At the OFR2 level, a neutral missing S atom (VS) (site 2 of 4) in MgPb₆S₇ (P-1) (relative to the pure elements, supercell of 28 atoms) (remark: doubtful: it includes the strain energy of another functional's geometry) shows an E_form of 2.43 eV.
According to GGA-PBEsol, the (1 0 0) facet of Fe₂IrRh₆ (C2/m) (12.4 Å thick layer) has a mean NN distance of 2.599 Å, a film thickness (nucleus to nucleus) of 10.78 Å and a minimum distance between any two atoms of 2.554 Å.
According to HSE, the (1 0 0) facet of BaCuBi (I4₁md) (9.4 Å thick layer) (remark: doubtful: it includes the strain energy of another functional's geometry) has a surface energy γ of 0.71 J/m2.
According to r2SCAN+rVV10, the (0 1 0) facet of SrMgH₄ (Cmc2₁) (6.6 Å thick layer) has an IP of 5.58 eV.
At the GGA-PBEsol level, a neutral Ti-on-Al antisite (TiAl) (site 2 of 2) in Sc₁₂TiAl₃ (P4/mmm) (32 atoms/cell) shows a DOS near EF (about ±0.4 eV) of 1.368 states/eV per atom.
At the r²SCAN level, the (1 1 0) facet of Ag₅Te₂Se (C2/c) (8.7 Å thick layer) shows a surface energy γ of 0.14 J/m2.
At the vdW-DF2 level, a neutral Ti-on-In antisite (TiIn) in Ti₃InO (Cmcm) (30 atoms/cell) shows a DOS near EF (about ±0.4 eV) of 0.781 states/eV per atom.
At the LDA level, the (1 0 0) facet of In₂GaPSb₂ (I-4m2) (10.9 Å thick layer) shows a calculated energy gap of 0.33 eV.
According to BEEF-vdW, TiFe2Ga (Fm-3m) has a DOS near EF (about ±0.4 eV) of 0.913 states/eV per atom, a degree of spin polarisation around EF of -59.10 % and a highest spin moment of any atom of 0.608 μ_B.
According to DD-RSH-CAM, a neutral H interstitial (Hᵢ) in Cs₂TiP₂ (Ibam) (30 atoms/cell) has a calculated largest gap near EF of 1.314 eV, a calculated ε(lowest unoccupied) − ε(highest occupied) of 1.314 eV, a total magnetic moment per cell of 1 μ_B and a highest spin moment of any atom of 0.599 μ_B.
According to GGA-PBEsol, a neutral Al-on-La antisite (AlLa) (site 1 of 5) in La₁₄YAl (P4/mmm) (32 atoms/cell) has a DOS near EF (about ±0.4 eV) of 1.407 states/eV per atom.
At the r²SCAN level, the (100) surface of Al5P3Sb2 (Imm2) (4.1 Å film) shows a surface energy γ of 0.63 J/m2.
At the GGA-PBEsol level, a (100) slab of Ba₃Al₂Sn₂ (thickness ~11 Å, In replacing the outermost Al atoms) shows a vacuum work function of 3.35 eV.
According to GGA-PBEsol, Pd₃Ni₇ (P-6m2) has a DOS near EF (about ±0.4 eV) of 1.622 states/eV per atom, a degree of spin polarisation around EF of -59.31 % and a highest spin moment of any atom of 0.775 μ_B.
At the r2SCAN+SOC level, Cd replacing Au (CdAu) in Co₂AuSi₄ (R-3m) (on 1 of 4 sublattice sites) shows a DOS near EF (about ±0.4 eV) of 0.356 states/eV per atom.
At the r2SCAN+SOC level, Ti replacing Ta (TiTa) in Ta₂NbGa₂ (P4/mbm) (on 1 of 12 sublattice sites) shows a DOS near EF (about ±0.4 eV) of 0.388 states/eV per atom.
According to HSE06+D3(BJ), In substituting for Te in SnTeS4 (Pmn21) (1 in 4) (remark: doubtful) has a calculated largest gap near EF of 0.773 eV, a total magnetic moment per cell of 0.500 μ_B and a highest spin moment of any atom of 0.054 μ_B.
According to r²SCAN, the (0 1 0) facet of LuSeO₃F (P2₁/m) (13.8 Å thick layer) (remark: doubtful: the cells may differ in a second way, such as a distortion that only some of them made, so their differences needn't come from the stated change) has a surface energy γ of 0.50 J/m2.
At the vdW-DF3-opt1 level, V₃AsN (Cmcm) shows a DOS near EF (about ±0.2 eV) of 0.904 states/eV per atom.
According to GGA-PBEsol, NbW₄ (I4/m) has a DOS near EF (about ±0.4 eV) of 0.410 states/eV per atom.
According to HSE, the (100) surface of Pt7Ga2Sn (I4/mmm) (8.1 Å film) has a calculated energy gap of 0.00 eV.
At the HSE level, a neutral F interstitial (Fᵢ) in Cd₃HgZn₃S₇ (R3m) (relative to the pure elements, supercell of 42 atoms) (remark: doubtful: it includes the strain energy of another functional's geometry) shows an E_form of -1.07 eV.
According to r²SCAN, a neutral Al vacancy in MgInAl (I4mm) (27-atom cell, from the pure elements) has an E_form of 0.02 eV.
According to r²SCAN, Bi replacing vanadium (Bi_V) in MgV₂O₄ (I4₁/amd) (on 1 of 8 sublattice sites) (remark: doubtful: the reference from which the result counts may be unsound) has a substitution energy E_sub of 5.23 eV.